{"compound": "monoclinic HfO2", "system": "N–N defect pair (N_O–N_O), charge +3, spin 1/2, on the O site with 3 Hf at a mean 2.08 Å and the O site with 3 Hf at a mean 2.08 Å, about C1 symmetry, nucleus: Hf with 5 O at 2.00 to 2.11 Å and 2 N at 2.28 to 2.33 Å, 2.28 Å from the atom with the most spin", "method": "HSE06 hybrid DFT", "remark": "the isotropic part lacks core polarization", "¹⁷⁷Hf isotropic hyperfine parameter a_iso [MHz]": -27.4, "dipolar ¹⁷⁷Hf hyperfine coupling constant T (A∥ = a_iso + 2T) [MHz]": 10.2}